DFT results

We ran r2SCAN+rVV10 on a single adatom of W on Cu(111) with one quarter of its top-layer sites taken by Ir (remark: the adatom is metastable, as it's lower once it enters or rearranges the surface; the added element's arrangement is assumed) and found that its energy change on exchange with a surface atom is -2.191 eV.